First-principles data

Task: estimate the r2SCAN meta-GGA result for Au3Sn2Sb (space group C2/c).
Answer: unscreened plasma energy of the conduction electrons 4.41 eV, minimum unscreened plasma energy over polarizations 3.59 eV, lowest bulk plasmon energy 11.42 eV, LSPR quality factor −ε′/ε″ (λ = 633 nm) 0.54, solar absorptivity of the opaque material 36 % and daylight transmittance of a 10 nm film 25 %